Simulation summary

compound & space group & case & method & result & experimental value \\
\hline
AlB2-type Al$_2$Th & - & - & r²SCAN & density 6.75 g/cc; cohesive energy E$_c$ 4.88 eV atom⁻¹; DOS at the Fermi level 0.15 per eV per atom & density = 6.822 g/cm³ (X-ray density) \\
GaZn$_3$NaO$_5$ & P1 & - & HSE & calculated direct gap E$_g$^dir 3.13 eV & - \\
rubidium cyanate & P4/nmm & - & r²SCAN & net magnetic moment μ 0.00 μ_B/atom & - \\
lithium fluoride & P4$_2$/mnm & - & HSE & calculated E$_g$ 9.84 eV & LiF (Fm-3m): band gap = 13.6 eV (direct, at zone centre) \\
ZrNI & R-3m & - & HSE & calculated E$_g$ 1.48 eV & - \\
Li3Al3(BO3)4 & I-43d & window: 60 160 & GGA-PBEsol & frequency of the strongest IR mode between 60 and 160 cm⁻¹ 129 cm-1; integrated molar absorption coefficient of the strongest IR line from 60 to 160 cm⁻¹ 38 km/mol per formula unit; summed intensity of all IR-active modes within 60–160 cm⁻¹ per unit volume 0.17 km/mol per Å³; strongest IR line intensity at 60–160 cm⁻¹ normalized to the sum over the entire spectrum 0.0 %; highest zone-centre vibrational wavenumber excluding the longitudinal-optical (LO) shift 1389 cm-1 & - \\
Li$_5$SbSe & P4/mmm & - & r²SCAN & largest effective mass of either carrier type along any direction 8.37 m0 & - \\
AuBaLiS$_2$ & P3m1 & - & r2SCAN+rVV10 & net magnetic moment μ 0.00 μ_B/atom & - \\
ScRh3C & Pm-3m & - & r²SCAN & cell volume per atom 13.5 Å^3/atom & - \\
MgCdSn2O6 & R3 & - & HSE & net magnetic moment μ 0.00 μ_B/atom & - \\
CrAuTeSe & R3m & - & HSE & calculated E$_g$ 0.77 eV & - \\
SnHf$_2$BaO$_6$ & Cm & - & r2SCAN+rVV10 & cell volume per atom 14.4 Å^3/atom & - \\
PdGeSe & Pca2$_1$ & - & r2SCAN+rVV10 & cell volume per atom 18.5 Å^3/atom & - \\
CdNaAs & Pnma & - & HSE & calculated E$_g$ 0.29 eV & - \\
LuFe4P12 & Im-3, #204 & - & r²SCAN & enthalpy of formation -0.51 eV atom⁻¹ & - \\
DyTl3 & Pm-3m & - & r²SCAN & enthalpy of formation -0.29 eV atom⁻¹ & formation enthalpy = -32.6 kcal/mol, or -0.3534 eV/atom (AuCu3 type, 298 K, DTA) \\